{"compound": "Cs4HClBr2", "space_group": "P2/m", "system": "neutral H vacancy, 32-atom cell, from the pure elements", "method": "hybrid DFT (HSE06)", "formation energy [eV]": 0.62}
{"compound": "Pt2Se3Te", "system": "neutral missing platinum atom (next to 4 Se and 2 Te) in a sheet, supercell size: 24 atoms, reference: pure elements", "method": "rVV10", "formation energy [eV]": 2.33}
{"compound": "Sr2PtH4", "space_group": "I4/mmm", "system": "neutral H vacancy (1-fold site), 35-atom cell, from the pure elements", "method": "r²SCAN+rVV10", "formation energy [eV]": 1.69}
{"compound": "GeSi7", "space_group": "P-4m2, #115", "system": "neutral germanium interstitial, 64-atom cell, Ge-rich growth conditions", "method": "DFT (PBEsol)", "remark": "doubtful", "formation energy [eV]": 3.18}
{"compound": "HfWTi2O8", "space_group": "Cmmm, #65", "system": "neutral hafnium-on-titanium antisite, supercell size: 24 atoms, reference: pure elements", "method": "DFT (r2SCAN)", "remark": "doubtful", "formation energy [eV]": -0.86}
{"compound": "Zr6GaAl", "space_group": "P-6m2, #187", "system": "neutral gallium-on-zirconium antisite (site 1 of 2), supercell size: 48 atoms, reference: pure elements", "method": "hybrid DFT (HSE06)", "remark": "doubtful: it includes the strain energy of another functional's geometry", "formation energy [eV]": -0.36}
{"compound": "TiAl7", "space_group": "Fm-3m, #225", "system": "neutral oxygen in an interstitial position, 32-atom cell, Al-rich growth conditions", "method": "SevenNet-0 (machine-learned potential)", "formation energy [eV]": -3.46}
{"compound": "Sr3GeO", "space_group": "Imma", "system": "neutral O interstitial, 30-atom cell, from the pure elements", "method": "hybrid DFT (HSE06)", "remark": "doubtful: it includes the strain energy of another functional's geometry", "formation energy [eV]": -3.62}
{"compound": "YPd6Cu6", "space_group": "C2/m", "system": "neutral Cu vacancy (site 1 of 2), 26-atom cell, from the pure elements", "method": "r²SCAN+D3(BJ)", "formation energy [eV]": 1.37}
{"compound": "Pt5AgZn6", "space_group": "Cmmm", "system": "neutral Pt vacancy (site 1 of 3), 36-atom cell, from the pure elements", "method": "DFT (PBEsol)", "formation energy [eV]": 1.81}
{"compound": "BaMg4In8", "space_group": "C2/m, #12", "system": "neutral indium-on-magnesium antisite (site 1 of 2), supercell size: 26 atoms, reference: pure elements", "method": "DFT (PBEsol)", "formation energy [eV]": 0.26}
{"compound": "Ca2TaPt3Si4", "space_group": "P-4m2", "system": "neutral Si vacancy (site 2 of 3), 40-atom cell, from the pure elements", "method": "hybrid DFT (HSE06)", "remark": "doubtful: it includes the strain energy of another functional's geometry", "formation energy [eV]": 1.48}
{"compound": "Bi3Sb3Se2Te7", "space_group": "P1, #1", "system": "neutral bismuth interstitial, supercell size: 30 atoms, reference: pure elements", "method": "DFT (LDA)", "remark": "doubtful: it includes the strain energy of another functional's geometry", "formation energy [eV]": 1.02}
{"compound": "Ba2InGa7", "space_group": "P-4m2, #115", "system": "neutral oxygen in an interstitial position, supercell size: 30 atoms, reference: pure elements", "method": "MACE-MPA-0 (machine-learned potential)", "formation energy [eV]": -2.91}
{"compound": "Rb2NaNbOF5", "space_group": "I4mm, #107", "system": "neutral missing fluorine atom (4-fold site), supercell size: 30 atoms, reference: pure elements", "method": "hybrid DFT (HSE06)", "remark": "doubtful: it includes the strain energy of another functional's geometry", "formation energy [eV]": 5.88}
{"compound": "La2Pt3Zn4In", "space_group": "P-4m2, #115", "system": "neutral lanthanum interstitial, supercell size: 30 atoms, reference: pure elements", "method": "DFT (PBEsol)", "formation energy [eV]": 2.94}
{"compound": "Ir5Ge7", "space_group": "I4mm, #107", "system": "neutral iridium-on-germanium antisite (5-fold site), 36-atom cell, Ge-rich growth conditions", "method": "SG4", "remark": "doubtful: it includes the strain energy of another functional's geometry", "formation energy [eV]": 4.30}
{"compound": "Ge8SSe3Te4", "space_group": "Pm, #6", "system": "neutral missing germanium atom (site 5 of 8), supercell size: 32 atoms, reference: pure elements", "method": "rVV10", "formation energy [eV]": 1.06}
{"compound": "Co3Cu2", "space_group": "Cm, #8", "system": "neutral missing cobalt atom (site 6 of 6), 30-atom cell, Cu-rich growth conditions", "method": "DFT (r2SCAN)", "formation energy [eV]": 1.49}
{"compound": "Ga3NAs2", "space_group": "Pmm2, #25", "system": "neutral missing arsenic atom (site 1 of 3), supercell size: 24 atoms, reference: pure elements", "method": "hybrid DFT (HSE06)", "remark": "doubtful: it includes the strain energy of another functional's geometry", "formation energy [eV]": 2.50}
{"compound": "Se", "space_group": "P212121, #19", "system": "neutral selenium interstitial, supercell size: 32 atoms, reference: pure elements", "method": "PBEsol+D3", "remark": "doubtful: it includes the strain energy of another functional's geometry", "formation energy [eV]": -0.15}
{"compound": "Ba2Sr7", "space_group": "P-31m, #162", "system": "neutral barium-on-strontium antisite (next to 2 Ba and 10 Sr), 27-atom cell, Sr-rich growth conditions", "method": "DFT (r2SCAN)", "formation energy [eV]": -0.07}
{"compound": "Ge3Si2", "space_group": "I-4m2, #119", "system": "neutral silicon interstitial, 30-atom cell, Si-rich growth conditions", "method": "DFT (r2SCAN)", "remark": "doubtful", "formation energy [eV]": 4.40}
{"compound": "La2Ag4ZnGa3", "space_group": "P-4m2, #115", "system": "neutral missing gallium atom (4-fold site), supercell size: 30 atoms, reference: pure elements", "method": "DFT (LDA)", "remark": "doubtful: it includes the strain energy of another functional's geometry", "formation energy [eV]": 1.82}